Relaxed structures from a DFT study of these cases:
- an S vacancy with added N near the interface of amorphous SiO2 on monolayer MoS2
- an S vacancy near the interface of amorphous SiO2 on monolayer MoS2

They can include metastable forms and reference structures, such as a clean host or a free molecule. Learned potentials proposed many of the starting structures, and made any amorphous part.

A periodic cell (H8Mo16NO86S31Si41, charge -1), relaxed in r2SCAN+rVV10:
183
Lattice="12.6898 0 0 0 10.9897 0 0 0 22.2049" pbc="T T T"
S 2.353 2.77 1.254
S 3.942 0.024 1.447
S 5.534 2.76 1.448
S 3.934 5.507 1.448
S 0.758 0.024 1.461
S 7.119 0.017 1.479
S 10.287 0.009 1.485
S 8.708 2.761 1.481
S 11.874 2.761 1.456
S 0.776 5.518 1.458
S 7.124 5.511 1.479
S 10.296 5.513 1.49
S 2.361 8.261 1.497
S 5.531 8.261 1.479
S 8.709 8.267 1.498
S 11.867 8.256 1.496
Mo 3.856 1.906 2.947
Mo 7.11 1.847 3.028
Mo 10.297 1.843 3.033
Mo 0.862 1.902 2.959
Mo 2.356 4.49 2.962
Mo 5.52 4.587 3.008
Mo 8.708 4.589 3.04
Mo 11.889 4.592 3.018
Mo 0.778 7.339 3.037
Mo 3.937 7.335 3.024
Mo 7.119 7.342 3.037
Mo 2.356 10.113 3.018
Mo 5.522 10.107 3.024
Mo 8.697 10.091 3.045
Mo 11.877 10.097 3.04
Mo 10.292 7.341 3.052
N 2.359 2.767 3.987
S 7.097 0.027 4.592
S 10.288 0.015 4.584
S 0.8 0.087 4.571
S 3.91 0.1 4.551
S 5.46 2.758 4.557
S 8.704 2.757 4.596
S 11.949 2.763 4.551
S 0.813 5.458 4.572
S 3.904 5.455 4.556
S 7.1 5.497 4.582
S 10.305 5.495 4.591
S 2.363 8.272 4.581
S 5.516 8.258 4.572
S 8.696 8.255 4.605
S 11.891 8.257 4.608
H 4.947 9.023 6.617
H 11.56 6.56 6.963
O 11.159 1.342 7.122
O 4.657 9.633 7.309
H 10.836 0.502 7.464
O 10.993 3.937 7.677
H 10.285 8.378 7.721
O 11.03 6.613 7.768
O 9.758 9.191 7.812
O 0.658 2.71 7.932
Si 11.716 2.536 8.038
O 7.235 9.87 8.04
Si 5.682 10.096 8.451
Si 10.845 5.24 8.63
O 5.343 0.649 8.808
Si 8.457 9.088 8.763
O 3.128 2.124 8.903
O 8.071 7.556 9.11
Si 1.569 2.315 9.221
O 9.358 5.279 9.269
O 5.521 3.155 9.47
O 6.637 5.426 9.509
Si 4.591 1.846 9.558
O 11.411 2.222 9.627
O 0.946 0.898 9.789
O 11.996 5.124 9.765
Si 8.068 6.113 9.801
O 5.498 9.222 9.803
O 8.741 9.806 10.187
Si 5.556 4.531 10.306
O 4.077 5.167 10.291
O 1.323 3.452 10.377
O 11.209 10.732 10.44
Si 12.158 1.054 10.466
O 1.651 6.047 10.458
Si 0.583 4.857 10.707
O 3.64 7.674 10.788
Si 3.128 6.195 11.082
Si 4.537 8.958 11.05
Si 9.714 10.694 11.081
O 9.135 1.23 11.159
O 4.429 1.607 11.158
O 3.511 10.189 11.281
O 8.138 6.088 11.425
O 5.888 4.377 11.897
O 12.447 1.46 12.013
O 10.582 5.997 12.005
Si 3.771 0.534 12.162
O 9.168 3.672 12.195
O 0.187 4.973 12.297
O 7 2.146 12.422
Si 8.625 2.155 12.389
Si 9.169 5.298 12.373
O 5.489 8.781 12.358
O 0.78 10.07 12.529
O 9.762 10.105 12.598
O 2.379 1.15 12.697
O 3.101 5.931 12.694
O 12.576 7.601 12.756
Si 0.852 0.665 12.901
Si 11.911 6.134 12.909
Si 6.08 3.303 13.083
O 4.783 0.093 13.357
Si 0.724 8.767 13.483
O 7.323 10.361 13.532
Si 5.806 9.834 13.552
O 9.085 1.36 13.748
O 4.68 2.794 13.737
O 2.24 8.219 13.732
Si 8.873 10.726 13.818
O 8.896 5.605 13.926
Si 2.794 6.727 14.07
O 0.446 0.875 14.442
O 6.914 3.895 14.352
O 11.435 6.014 14.458
O 4.178 6.82 14.922
O 0.071 9.276 14.893
O 1.629 6.021 14.977
O 5.579 9.086 14.955
Si 9.931 6.06 15.078
O 9.355 10.115 15.214
Si 4.093 2.858 15.256
O 2.847 3.852 15.274
O 9.346 7.495 15.536
Si 0.296 10.731 15.59
O 3.603 1.407 15.764
Si 4.853 7.957 15.852
Si 6.804 3.673 15.957
Si 1.842 4.829 16.063
O 5.232 3.434 16.258
O 9.961 5.013 16.305
Si 9.251 8.918 16.292
O 7.631 2.35 16.431
O 1.671 10.699 16.431
O 11.794 0.224 16.521
O 0.541 3.956 16.529
O 3.695 8.687 16.714
O 7.412 4.919 16.802
O 5.956 7.386 16.911
Si 2.699 0.832 16.976
O 7.864 9.138 17.123
O 10.529 8.944 17.257
O 2.489 5.437 17.426
Si 8.889 4.922 17.517
O 9.635 1.115 17.61
O 1.892 2.022 17.701
Si 11.191 0.832 17.885
Si 8.399 2.11 17.854
Si 0.639 3.041 17.896
O 3.653 0.06 18.021
Si 6.686 8.393 17.98
Si 3.865 9.447 18.141
O 11.992 2.202 18.231
O 9.011 3.54 18.341
O 9.197 6.177 18.454
O 5.449 9.301 18.558
O 12.681 8.498 18.673
Si 11.17 9.087 18.733
H 6.716 0.928 18.804
O 7.399 1.574 18.998
Si 2.128 5.247 19.013
O 11.29 10.687 19.048
O 1.006 4.058 19.1
O 2.727 8.835 19.105
O 7.425 7.803 19.288
O 1.494 6.591 19.627
Si 1.303 8.195 19.597
Si 8.908 7.22 19.662
O 10.125 8.307 19.709
O 3.506 4.853 19.754
H 3.539 4.845 20.715
O 0.9 8.822 21.017
O 8.884 6.509 21.094
H 8.082 6.125 21.463
H 1.507 8.737 21.767

A periodic cell (H8Mo16NO86S31Si41, net moment 1 μB), relaxed in r2SCAN+rVV10:
183
Lattice="12.6898 0 0 0 10.9897 0 0 0 22.2049" pbc="T T T"
S 2.386 2.75 1.312
S 7.143 -0.001 1.532
S 5.569 2.747 1.505
S 8.736 2.745 1.53
S 11.9 2.746 1.503
S 0.801 5.5 1.505
S 3.978 5.492 1.506
S 7.154 5.495 1.526
S 10.318 5.501 1.526
S 5.562 8.24 1.533
S 11.899 8.236 1.542
S 8.738 8.255 1.539
S 0.796 10.983 1.512
S 3.971 10.984 1.505
S 10.319 10.983 1.531
S 2.397 8.229 1.55
Mo 0.877 1.874 3.012
Mo 3.902 1.875 3.006
Mo 2.389 4.493 3.013
Mo 7.141 1.833 3.08
Mo 10.328 1.83 3.078
Mo 5.557 4.574 3.066
Mo 8.739 4.575 3.084
Mo 11.909 4.58 3.061
Mo 0.803 7.312 3.084
Mo 3.976 7.306 3.081
Mo 7.154 7.325 3.083
Mo 10.318 7.325 3.094
Mo 2.388 10.08 3.074
Mo 5.548 10.084 3.08
Mo 8.728 10.075 3.092
Mo 11.913 10.075 3.085
N 2.389 2.744 3.985
S 7.13 0.009 4.644
S 0.827 0.052 4.617
S 3.942 0.063 4.605
S 5.504 2.744 4.609
S 8.738 2.744 4.641
S 11.965 2.753 4.59
S 0.829 5.441 4.615
S 3.945 5.438 4.612
S 7.142 5.486 4.634
S 10.327 5.484 4.636
S 2.391 8.239 4.636
S 5.558 8.234 4.625
S 11.914 8.237 4.649
S 10.32 10.988 4.63
S 8.728 8.24 4.651
H 4.859 8.829 6.818
O 11.167 1.368 7.125
H 11.837 6.711 7.249
O 4.628 9.608 7.335
H 10.805 0.557 7.498
O 10.998 3.968 7.673
H 10.259 8.371 7.714
O 11.048 6.649 7.798
O 9.723 9.181 7.762
O 0.657 2.74 7.93
O 7.214 9.87 8.01
Si 11.716 2.568 8.05
Si 5.672 10.108 8.458
Si 10.849 5.262 8.645
O 5.32 0.668 8.74
Si 8.439 9.096 8.743
O 3.121 2.143 8.882
O 8.05 7.568 9.101
Si 1.567 2.334 9.223
O 9.35 5.304 9.238
O 5.523 3.156 9.447
Si 4.585 1.854 9.533
O 6.633 5.432 9.49
O 11.405 2.246 9.629
O 0.936 0.917 9.776
O 12.004 5.127 9.769
Si 8.059 6.124 9.793
O 5.529 9.274 9.835
O 8.74 9.828 10.151
Si 5.552 4.532 10.286
O 4.069 5.159 10.261
O 1.327 3.464 10.382
O 1.653 6.061 10.449
O 11.203 10.75 10.422
Si 12.152 1.07 10.465
Si 0.591 4.87 10.718
O 3.67 7.672 10.722
O 9.127 1.24 11.144
O 4.431 1.587 11.124
Si 3.14 6.206 11.054
Si 4.537 8.962 11.053
Si 9.707 10.706 11.064
O 3.493 10.177 11.279
O 8.139 6.09 11.413
O 5.883 4.381 11.875
O 12.442 1.475 12.009
O 10.581 5.993 12.003
Si 3.764 0.532 12.144
O 9.162 3.675 12.188
O 0.194 4.989 12.303
O 6.994 2.152 12.414
Si 8.618 2.158 12.381
Si 9.165 5.299 12.369
O 5.464 8.767 12.374
O 0.763 10.084 12.516
O 9.747 10.105 12.575
O 2.375 1.16 12.67
O 3.131 5.963 12.667
O 12.559 7.613 12.756
Si 0.851 0.677 12.892
Si 11.905 6.143 12.916
Si 6.071 3.311 13.066
O 4.779 0.1 13.339
Si 0.716 8.781 13.469
O 7.314 10.352 13.524
Si 5.793 9.837 13.552
O 9.077 1.355 13.735
O 4.67 2.798 13.709
O 2.237 8.239 13.702
Si 8.864 10.722 13.802
O 8.886 5.607 13.921
Si 2.792 6.748 14.042
O 6.891 3.916 14.338
O 0.46 0.887 14.437
O 11.423 6.017 14.462
O 1.607 6.028 14.913
O 4.155 6.841 14.927
O 0.074 9.287 14.886
O 5.556 9.11 14.965
Si 9.915 6.06 15.077
Si 4.073 2.862 15.222
O 2.83 3.861 15.229
O 9.355 10.11 15.196
O 9.329 7.493 15.539
Si 0.285 10.743 15.58
O 3.572 1.414 15.728
Si 6.78 3.685 15.94
Si 4.831 7.977 15.857
Si 1.812 4.837 16
O 5.206 3.433 16.241
O 9.934 5.016 16.31
Si 9.248 8.922 16.282
O 7.618 2.366 16.406
O 11.761 0.231 16.489
O 0.516 3.958 16.471
O 1.639 10.721 16.457
O 3.676 8.707 16.727
O 7.378 4.928 16.801
O 5.937 7.408 16.916
Si 2.683 0.856 16.958
O 7.864 9.153 17.119
O 10.529 8.939 17.249
O 2.451 5.457 17.362
Si 8.856 4.928 17.515
O 9.613 1.124 17.6
O 1.9 2.066 17.685
Si 8.373 2.116 17.833
Si 0.619 3.061 17.848
Si 11.172 0.843 17.856
O 3.653 0.102 18.005
Si 6.678 8.42 17.971
Si 3.862 9.489 18.137
O 11.983 2.21 18.194
O 8.967 3.545 18.344
O 9.164 6.173 18.469
O 5.45 9.344 18.55
O 12.677 8.515 18.703
Si 11.164 9.1 18.724
H 6.781 0.825 18.778
O 7.35 1.577 18.962
O 0.977 4.09 19.048
Si 2.115 5.263 18.954
O 11.279 10.704 19.026
O 2.726 8.904 19.124
O 7.413 7.83 19.285
H 3.944 4.108 19.535
O 1.548 6.618 19.594
Si 1.32 8.215 19.595
Si 8.894 7.244 19.653
O 10.116 8.324 19.704
O 3.452 4.893 19.785
O 8.862 6.565 21.111
O 0.929 8.786 21.052
H 8.08 6.078 21.387
H 1.591 8.722 21.752

A periodic cell (H8Mo16NO86S31Si41, charge +1), relaxed in r2SCAN+rVV10:
183
Lattice="12.6898 0 0 0 10.9897 0 0 0 22.2049" pbc="T T T"
S 2.558 2.68 1.278
S 5.741 2.684 1.501
S 8.902 2.684 1.52
S 12.064 2.682 1.487
S 0.965 5.43 1.486
S 4.154 5.427 1.498
S 7.321 5.433 1.519
S 10.475 5.441 1.504
S 2.569 8.146 1.515
S 5.733 8.173 1.523
S 8.901 8.193 1.523
S 12.06 8.163 1.524
S 0.969 10.906 1.499
S 4.143 10.908 1.495
S 7.311 10.925 1.522
S 10.482 10.918 1.514
Mo 1.044 1.806 2.993
Mo 4.069 1.805 2.996
Mo 2.556 4.425 2.994
Mo 12.068 4.517 3.041
Mo 7.312 1.772 3.069
Mo 10.496 1.768 3.061
Mo 5.731 4.51 3.06
Mo 8.905 4.515 3.071
Mo 0.971 7.243 3.057
Mo 4.147 7.24 3.069
Mo 7.322 7.263 3.072
Mo 10.479 7.26 3.076
Mo 2.559 9.99 3.052
Mo 5.716 10.012 3.069
Mo 8.895 10.012 3.08
Mo 12.079 10.002 3.06
N 2.555 2.675 3.92
S 5.68 2.678 4.591
S 8.911 2.683 4.623
S 12.126 2.689 4.566
S 0.99 5.377 4.583
S 4.116 5.374 4.593
S 7.317 5.427 4.627
S 10.492 5.426 4.621
S 2.555 8.159 4.619
S 5.729 8.171 4.62
S 8.897 8.178 4.638
S 12.079 8.168 4.622
S 7.301 10.933 4.633
S 10.495 10.922 4.611
S 0.994 10.959 4.583
S 4.11 10.969 4.582
O 11.097 1.443 7.098
H 4.549 8.619 7.186
O 4.548 9.569 7.327
H 10.728 0.641 7.484
O 10.946 4.026 7.675
H 11.966 6.933 7.711
H 10.161 8.365 7.71
O 9.614 9.17 7.718
O 0.596 2.782 7.931
O 11.041 6.711 7.859
O 7.128 9.889 7.995
Si 11.655 2.622 8.057
Si 5.587 10.12 8.451
O 5.225 0.686 8.666
Si 10.795 5.305 8.673
Si 8.351 9.111 8.732
O 3.054 2.173 8.871
O 7.954 7.588 9.102
Si 1.502 2.361 9.227
O 9.278 5.34 9.213
O 5.469 3.155 9.445
Si 4.519 1.86 9.513
O 6.565 5.437 9.495
O 11.337 2.272 9.623
O 0.864 0.939 9.757
O 11.95 5.147 9.788
Si 7.985 6.143 9.797
O 5.455 9.305 9.834
O 8.677 9.853 10.125
Si 5.494 4.528 10.296
O 4.004 5.142 10.272
O 1.264 3.478 10.394
O 11.133 10.773 10.403
Si 12.085 1.09 10.459
O 1.601 6.075 10.454
Si 0.538 4.887 10.74
O 3.644 7.66 10.704
O 9.059 1.259 11.138
O 4.377 1.557 11.095
Si 3.091 6.206 11.063
Si 4.478 8.965 11.062
Si 9.638 10.725 11.053
O 3.414 10.16 11.294
O 8.084 6.105 11.412
O 5.831 4.385 11.882
O 12.379 1.49 12.002
O 10.525 6 12.01
Si 3.698 0.528 12.137
O 9.095 3.689 12.189
O 0.142 5.009 12.321
O 6.932 2.158 12.428
Si 8.556 2.17 12.384
Si 9.106 5.312 12.376
O 5.416 8.779 12.373
O 0.696 10.1 12.516
O 2.314 1.176 12.648
O 9.681 10.114 12.558
O 3.076 5.98 12.675
O 12.495 7.632 12.767
Si 0.79 0.694 12.887
Si 11.845 6.16 12.929
Si 6.015 3.321 13.081
O 4.718 0.113 13.332
Si 0.655 8.801 13.476
O 7.257 10.368 13.528
Si 5.737 9.854 13.553
O 9.028 1.363 13.73
O 4.606 2.822 13.72
O 2.178 8.257 13.701
Si 8.81 10.731 13.797
O 8.825 5.626 13.925
Si 2.733 6.769 14.05
O 0.414 0.91 14.435
O 6.839 3.922 14.352
O 11.363 6.03 14.473
O 1.548 6.053 14.923
O 4.097 6.86 14.934
O 0.022 9.313 14.895
O 5.496 9.131 14.967
Si 9.855 6.069 15.085
Si 4.018 2.884 15.237
O 9.311 10.114 15.187
O 2.798 3.909 15.276
O 9.273 7.499 15.56
Si 0.226 10.772 15.583
O 3.494 1.438 15.729
Si 4.778 7.996 15.859
Si 6.734 3.686 15.953
Si 1.756 4.876 16.024
O 5.164 3.421 16.262
O 9.876 5.018 16.312
Si 9.202 8.937 16.283
O 7.585 2.374 16.42
O 11.694 0.267 16.483
O 0.47 3.982 16.493
O 1.566 10.754 16.483
O 3.623 8.725 16.734
O 7.321 4.932 16.819
O 5.888 7.432 16.919
Si 2.623 0.884 16.971
O 7.822 9.177 17.126
O 10.489 8.957 17.249
O 2.365 5.523 17.392
Si 8.804 4.935 17.521
O 9.562 1.129 17.651
O 1.856 2.095 17.718
Si 11.129 0.862 17.865
Si 8.324 2.129 17.855
Si 0.571 3.087 17.868
O 3.602 0.126 18.009
Si 6.631 8.444 17.971
Si 3.814 9.514 18.136
O 11.939 2.227 18.214
O 8.919 3.56 18.365
O 9.118 6.184 18.473
O 5.399 9.364 18.557
O 12.639 8.515 18.734
Si 11.127 9.111 18.72
H 6.691 0.876 18.767
O 7.287 1.599 18.978
Si 2.051 5.294 18.982
O 11.27 10.713 19.03
O 0.915 4.12 19.073
O 2.667 8.941 19.128
O 7.37 7.852 19.287
H 3.958 4.216 19.407
Si 8.853 7.266 19.642
Si 1.289 8.227 19.624
O 1.495 6.632 19.681
O 10.073 8.348 19.71
O 3.404 4.904 19.783
O 8.822 6.585 21.109
O 0.997 8.741 21.142
H 8.112 5.961 21.283
H 1.076 9.687 21.296

A periodic cell (H8Mo16NO86S31Si41, charge +2, net moment 1 μB), relaxed in r2SCAN+rVV10:
183
Lattice="12.6898 0 0 0 10.9897 0 0 0 22.2049" pbc="T T T"
S 2.579 2.706 1.292
S 5.757 2.705 1.517
S 8.917 2.704 1.537
S 12.085 2.708 1.503
S 0.982 5.457 1.496
S 4.169 5.456 1.514
S 7.336 5.452 1.541
S 10.492 5.46 1.518
S 2.583 8.176 1.522
S 5.746 8.202 1.538
S 8.918 8.213 1.544
S 12.085 8.191 1.533
S 0.992 10.936 1.514
S 4.158 10.932 1.504
S 7.324 10.949 1.544
S 10.508 10.947 1.533
Mo 1.065 1.833 3.014
Mo 4.091 1.824 3.009
Mo 2.574 4.456 3.011
Mo 7.327 1.792 3.087
Mo 10.514 1.795 3.079
Mo 5.744 4.532 3.076
Mo 8.925 4.535 3.087
Mo 12.088 4.541 3.054
Mo 0.99 7.272 3.067
Mo 4.165 7.272 3.083
Mo 7.338 7.284 3.086
Mo 10.498 7.281 3.085
Mo 2.577 10.016 3.064
Mo 5.729 10.038 3.086
Mo 8.924 10.038 3.096
Mo 12.104 10.021 3.075
N 2.575 2.709 3.926
S 4.122 0.004 4.599
S 5.691 2.702 4.606
S 8.926 2.705 4.639
S 12.144 2.717 4.58
S 1.005 5.411 4.597
S 4.13 5.405 4.605
S 7.331 5.446 4.636
S 10.514 5.447 4.633
S 2.569 8.189 4.633
S 5.741 8.2 4.632
S 8.918 8.198 4.638
S 12.1 8.19 4.632
S 10.521 10.95 4.619
S 1.016 10.986 4.595
S 7.314 10.955 4.642
O 11.093 1.478 7.073
O 4.52 9.53 7.304
H 4.268 8.612 7.439
H 10.713 0.696 7.489
O 9.556 9.11 7.639
O 10.95 4.055 7.661
H 10.13 8.325 7.694
O 0.599 2.798 7.915
O 11.09 6.735 7.9
O 7.094 9.866 7.947
H 11.992 7.051 8.022
Si 11.658 2.65 8.052
Si 5.561 10.108 8.429
O 5.218 0.682 8.621
Si 10.797 5.316 8.69
Si 8.318 9.093 8.696
O 3.05 2.165 8.847
O 7.925 7.581 9.102
Si 1.502 2.358 9.215
O 9.27 5.346 9.193
O 5.466 3.142 9.434
Si 4.515 1.847 9.494
O 6.561 5.42 9.495
O 11.331 2.275 9.603
O 0.851 0.935 9.72
O 11.947 5.132 9.801
Si 7.975 6.135 9.803
O 5.425 9.294 9.804
O 8.674 9.868 10.057
Si 5.49 4.508 10.299
O 3.998 5.12 10.269
Si 12.077 1.085 10.439
O 1.26 3.464 10.389
O 1.598 6.059 10.449
O 11.12 10.774 10.362
O 3.643 7.639 10.68
Si 0.539 4.872 10.753
Si 9.624 10.724 11.016
O 9.044 1.255 11.112
O 4.373 1.525 11.069
Si 3.089 6.189 11.06
Si 4.466 8.949 11.053
O 3.398 10.138 11.283
O 8.088 6.094 11.413
O 5.828 4.366 11.881
O 12.375 1.474 11.98
O 10.527 5.981 12.015
Si 3.689 0.509 12.123
O 9.089 3.676 12.18
O 0.146 4.994 12.33
O 5.419 8.77 12.35
O 6.927 2.143 12.431
Si 8.551 2.156 12.373
Si 9.106 5.296 12.381
O 0.686 10.085 12.506
O 9.661 10.093 12.511
O 2.305 1.164 12.625
O 3.074 5.972 12.671
O 12.492 7.616 12.768
Si 0.783 0.68 12.874
Si 11.845 6.145 12.939
Si 6.013 3.307 13.087
O 4.712 0.098 13.314
Si 0.652 8.789 13.472
Si 5.736 9.842 13.537
O 7.255 10.355 13.512
O 9.038 1.339 13.707
O 4.602 2.811 13.724
O 2.176 8.248 13.695
Si 8.812 10.708 13.768
O 8.827 5.604 13.932
Si 2.73 6.76 14.047
O 0.408 0.901 14.42
O 6.837 3.91 14.356
O 11.363 6.013 14.482
O 1.545 6.045 14.922
O 4.095 6.847 14.93
O 5.495 9.117 14.948
O 0.02 9.306 14.89
Si 9.855 6.049 15.093
Si 4.017 2.875 15.244
O 9.325 10.085 15.152
O 2.802 3.907 15.291
O 9.269 7.476 15.571
Si 0.221 10.769 15.573
O 3.49 1.43 15.734
Si 4.779 7.987 15.847
Si 6.735 3.673 15.956
Si 1.753 4.874 16.028
O 5.166 3.407 16.268
O 9.878 5.004 16.327
Si 9.204 8.927 16.267
O 7.587 2.361 16.421
O 11.688 0.264 16.473
O 0.468 3.978 16.498
O 1.556 10.753 16.481
O 3.625 8.72 16.721
O 7.322 4.918 16.828
O 5.892 7.43 16.909
Si 2.615 0.877 16.973
O 7.824 9.182 17.107
O 10.487 8.95 17.244
O 2.35 5.532 17.4
Si 8.803 4.914 17.531
O 9.56 1.11 17.662
O 1.853 2.089 17.726
Si 11.13 0.855 17.859
Si 8.319 2.11 17.856
Si 0.568 3.081 17.87
O 3.588 0.113 18.016
Si 6.634 8.448 17.953
Si 3.814 9.502 18.126
O 11.935 2.22 18.218
O 8.913 3.539 18.378
O 9.118 6.15 18.506
O 5.401 9.36 18.548
H 6.654 0.882 18.734
O 12.641 8.498 18.742
Si 11.131 9.103 18.709
O 7.279 1.572 18.976
Si 2.046 5.285 18.986
O 11.285 10.703 19.026
O 0.908 4.113 19.081
O 2.675 8.909 19.12
H 3.991 4.261 19.335
O 7.38 7.861 19.271
Si 8.855 7.269 19.634
Si 1.295 8.208 19.621
O 1.498 6.615 19.719
O 10.078 8.347 19.712
O 3.405 4.88 19.777
O 8.801 6.603 21.122
O 1.011 8.754 21.143
H 8.207 5.849 21.186
H 0.899 9.708 21.197

A periodic cell (H8Mo16NO86S31Si41, charge +3), relaxed in r2SCAN+rVV10:
183
Lattice="12.6898 0 0 0 10.9897 0 0 0 22.2049" pbc="T T T"
S 2.576 2.756 1.302
S 10.505 0.008 1.547
S 5.753 2.754 1.528
S 12.082 2.759 1.517
S 0.976 5.509 1.507
S 4.163 5.509 1.526
S 10.488 5.507 1.533
S 2.577 8.228 1.53
S 12.083 8.241 1.542
S 0.988 10.988 1.526
S 4.153 10.981 1.511
S 7.318 0.009 1.559
S 8.91 2.752 1.551
S 7.33 5.501 1.559
S 5.74 8.253 1.55
S 8.912 8.26 1.558
Mo 1.062 1.883 3.031
Mo 4.09 1.869 3.016
Mo 2.57 4.509 3.026
Mo 7.321 1.839 3.101
Mo 10.509 1.847 3.094
Mo 5.735 4.58 3.088
Mo 8.922 4.584 3.101
Mo 12.084 4.59 3.068
Mo 0.986 7.326 3.076
Mo 4.161 7.327 3.095
Mo 7.331 7.331 3.1
Mo 10.493 7.33 3.097
Mo 2.573 10.068 3.073
Mo 5.721 10.088 3.098
Mo 8.925 10.088 3.11
Mo 12.102 10.065 3.088
N 2.571 2.765 3.929
S 1.012 0.046 4.604
S 10.521 0.011 4.626
S 4.115 0.055 4.612
S 5.68 2.751 4.617
S 12.138 2.768 4.592
S 0.997 5.467 4.61
S 4.124 5.458 4.616
S 7.322 5.493 4.646
S 10.51 5.495 4.645
S 2.561 8.243 4.643
S 8.915 8.247 4.642
S 12.098 8.237 4.643
S 5.733 8.253 4.642
S 7.307 0.014 4.652
S 8.918 2.753 4.652
O 11.102 1.485 7.055
O 4.509 9.515 7.269
H 10.719 0.711 7.484
H 4.087 8.687 7.516
O 9.531 9.059 7.591
O 10.963 4.059 7.65
H 10.119 8.286 7.681
O 0.611 2.792 7.905
O 11.116 6.735 7.92
O 7.075 9.829 7.905
Si 11.671 2.654 8.045
H 11.994 7.079 8.12
Si 5.549 10.084 8.406
O 5.231 0.662 8.616
Si 10.807 5.31 8.697
Si 8.302 9.07 8.666
O 3.058 2.14 8.84
O 7.922 7.568 9.112
Si 1.51 2.339 9.209
O 9.276 5.337 9.187
O 5.471 3.125 9.42
Si 4.524 1.828 9.488
O 6.569 5.401 9.493
O 11.335 2.263 9.589
O 0.852 0.915 9.7
O 11.949 5.106 9.809
Si 7.98 6.118 9.806
O 5.403 9.256 9.77
O 8.672 9.883 9.999
Si 5.495 4.489 10.29
O 4.006 5.104 10.27
O 11.116 10.763 10.339
Si 12.081 1.068 10.423
O 1.264 3.438 10.387
O 1.6 6.032 10.45
O 3.63 7.623 10.682
Si 0.544 4.844 10.758
Si 4.462 8.93 11.038
Si 9.618 10.714 10.984
O 9.04 1.246 11.097
O 4.386 1.513 11.065
Si 3.09 6.167 11.063
O 3.404 10.129 11.265
O 8.096 6.072 11.415
O 5.839 4.334 11.871
O 12.377 1.449 11.966
O 10.536 5.963 12.021
Si 3.693 0.494 12.113
O 9.098 3.657 12.182
O 0.15 4.965 12.335
O 5.428 8.759 12.326
Si 8.562 2.139 12.367
Si 9.116 5.278 12.384
O 6.937 2.125 12.456
O 0.695 10.062 12.497
O 9.644 10.066 12.473
O 2.308 1.149 12.612
O 3.079 5.945 12.673
O 12.504 7.59 12.769
Si 0.787 0.657 12.862
Si 11.856 6.121 12.945
Si 6.011 3.294 13.093
O 4.712 0.081 13.307
Si 0.664 8.768 13.467
Si 5.734 9.822 13.525
O 7.254 10.336 13.506
O 9.047 1.306 13.694
O 4.603 2.797 13.731
O 2.188 8.228 13.689
Si 8.814 10.672 13.747
O 8.838 5.575 13.938
Si 2.736 6.739 14.047
O 0.413 0.882 14.408
O 6.834 3.908 14.358
O 11.373 5.988 14.488
O 1.55 6.029 14.923
O 4.099 6.821 14.932
O 5.493 9.091 14.932
O 0.03 9.286 14.883
Si 9.867 6.02 15.101
O 9.342 10.043 15.123
Si 4.019 2.861 15.251
O 2.805 3.891 15.306
O 9.274 7.443 15.584
Si 0.23 10.749 15.562
O 3.501 1.415 15.747
Si 4.782 7.966 15.842
Si 6.737 3.667 15.959
Si 1.753 4.863 16.034
O 5.17 3.398 16.273
O 9.887 4.978 16.339
Si 9.21 8.905 16.257
O 7.581 2.343 16.413
O 11.696 0.242 16.465
O 0.47 3.963 16.5
O 1.563 10.737 16.473
O 3.632 8.703 16.717
O 7.332 4.902 16.837
O 5.902 7.414 16.9
Si 2.616 0.859 16.98
O 7.83 9.174 17.091
O 10.492 8.932 17.237
O 2.345 5.521 17.41
Si 8.812 4.888 17.542
O 9.561 1.083 17.637
O 1.849 2.07 17.729
Si 11.134 0.837 17.846
Si 8.321 2.08 17.844
Si 0.565 3.063 17.87
Si 6.644 8.436 17.94
O 3.582 0.091 18.025
Si 3.821 9.48 18.124
O 11.93 2.204 18.211
O 8.91 3.505 18.379
O 9.131 6.11 18.535
O 5.412 9.346 18.541
H 6.669 0.825 18.714
O 12.65 8.493 18.742
Si 11.136 9.088 18.701
O 7.28 1.528 18.956
Si 2.038 5.269 18.994
O 11.281 10.688 19.02
O 0.901 4.095 19.084
O 2.689 8.875 19.122
H 3.991 4.259 19.343
O 7.396 7.848 19.256
Si 8.864 7.255 19.634
Si 1.301 8.192 19.621
O 1.488 6.597 19.734
O 10.088 8.329 19.71
O 3.392 4.861 19.793
O 8.794 6.606 21.136
O 1.016 8.754 21.142
H 8.252 5.812 21.169
H 0.827 9.698 21.16
